Calculated properties

formula, functional, remark, result
"I-42d ZnSnP2(100) on P-4m2 AlGaAs2(001) [zincblende (100)], fit 2", r2SCAN+rVV10 with HSE06 band edges, not checked against measurements, valence band lineup (ZnSnP2 measured from AlGaAs2) -0.08 eV; conduction band lineup (ZnSnP2 measured from AlGaAs2) -0.11 eV
TaSi2(10-10) [P6422]/NaInS2(10-14) [R-3m] stack, r2SCAN+rVV10, -, shortest interatomic distance across the interface 2.38 Å; interface dipole potential 0.03 eV